Calculated properties

Calculations on gaseous SiCl2 (name: silicon dichloride) with PBE0-D3(BJ)//ωB97X-D3(BJ) yield a vertical ionization energy of 9.93 eV and an adiabatic ionization energy of 9.46 eV. With ωB97M-V//ωB97X-D3(BJ), we obtain for gaseous CoS2 (name: cobalt disulfide) (remark: not checked against measurements; a ground state's spin is unsure) a vertical ionization energy of 9.22 eV, an adiabatic IE with rearrangement upon ionization of 6.86 eV, a vertical electron affinity (VEA) of 3.23 eV, an adiabatic EA of 3.33 eV and an anion VDE of 3.42 eV. Calculations on gaseous BCl3(thf) (name: trichloro(tetrahydrofuran)boron) with B2GP-PLYP-D3(BJ)//ωB97X-D3(BJ) (remark: not checked against measurements) yield a vertical ionization energy of 10.24 eV, an adiabatic ionization energy of 9.58 eV, an adiabatic EA (anion rearranges during geometry optimization) of 1.59 eV and a VDE (rearranged anion) of 4.67 eV. With r²SCAN-D4//ωB97X-D3(BJ), we obtain for gaseous GaH(OEt) (name: ethoxohydridogallium) (remark: not checked against measurements) a vertical ionization energy of 8.03 eV, an adiabatic ionization energy of 7.00 eV, a vertical electron affinity (VEA) of 0.94 eV, an adiabatic EA of 1.44 eV and an anion VDE of 1.85 eV. Calculations on gaseous GeCl4(NH3) (name: amminetetrachlorogermanium) with ωB97M-V//ωB97X-D3(BJ) (remark: not checked against measurements) yield a vertical ionization energy of 10.81 eV, a vertical electron affinity (VEA) of 0.59 eV, an adiabatic EA (anion relaxes to weakly associated fragments) of 2.03 eV and an anion VDE (anion is a weakly bound complex of fragments) of 3.70 eV. Calculations on gaseous HfOBr2 (name: dibromooxohafnium) with CCSD(T)//ωB97X-D3(BJ) (remark: not checked against measurements) yield a vertical ionization energy of 10.96 eV, an adiabatic ionization energy of 10.36 eV, a vertical electron affinity (VEA) of 2.10 eV, an adiabatic EA of 2.23 eV and an anion VDE of 2.30 eV. Calculations on gaseous Ir(dmae)2 (name: bis(2-dimethylaminoethoxo)iridium) with B2GP-PLYP-D3(BJ)//ωB97X-D3(BJ) (remark: not checked against measurements) yield a vertical ionization energy of 6.03 eV and an adiabatic ionization energy of 5.57 eV. With PBE0-D3(BJ)//ωB97X-D3(BJ), we obtain for gaseous YH(NHMe)2 (name: hydridobis(methylamido)yttrium) (remark: not checked against measurements) a vertical ionization energy of 7.84 eV, an adiabatic ionization energy of 7.47 eV, an adiabatic EA of 0.45 eV and an anion VDE of 0.72 eV. With ωB97M-V//ωB97X-D3(BJ), we obtain for gaseous CoF4 (name: cobalt tetrafluoride) (remark: not checked against measurements) a vertical ionization energy of 14.69 eV, a vertical electron affinity (VEA) of 5.27 eV, an adiabatic EA of 5.73 eV and an anion VDE of 6.19 eV. With ωB97M-V//ωB97X-D3(BJ), we obtain for gaseous InF3(thf) (name: trifluoro(tetrahydrofuran)indium) (remark: not checked against measurements) a vertical ionization energy of 11.46 eV, an adiabatic IE with rearrangement upon ionization of 9.65 eV, a vertical electron affinity (VEA) of 0.01 eV, an adiabatic EA (anion relaxes to weakly associated fragments) of 1.52 eV and an anion VDE (anion is a weakly bound complex of fragments) of 3.95 eV. Calculations on gaseous AlMe(OMe)2 (name: dimethoxo(methyl)aluminium) with PBE0-D3(BJ)//ωB97X-D3(BJ) (remark: not checked against measurements) yield a vertical ionization energy of 9.66 eV and an adiabatic ionization energy of 9.32 eV. With ωB97M-V//ωB97X-D3(BJ), we obtain for gaseous ZnH(vinyl) (name: hydrido(vinyl)zinc) (remark: not checked against measurements) a vertical ionization energy of 9.99 eV and an adiabatic ionization energy of 9.18 eV.